{"formula": "Ni3InBi", "sg": "P-6m2", "case": "Ga substituting for In, 1 in 6", "xc": "DFT (PBE)", "substitutional energy [eV]": -0.05}
{"formula": "ordered Sn₀.₅Si₀.₅O₂", "sg": "Cmmm, #65", "case": "fluorine at the oxygen position (3-fold site), 1 of 16 replaced", "xc": "SevenNet-0 (machine-learned potential)", "substitutional energy [eV]": 0.85}
{"formula": "zinc blende InSb", "sg": "F4̄3m, #216", "case": "selenium at the antimony position, 1 of 16 replaced", "xc": "DFT (PBEsol)", "remark": "doubtful", "substitutional energy [eV]": -0.21}
{"formula": "Sr2CuO4", "sg": "I4/mmm", "case": "N substituting for O (next to 1 Cu), 1 in 20", "xc": "AM05", "substitutional energy [eV]": 4.16}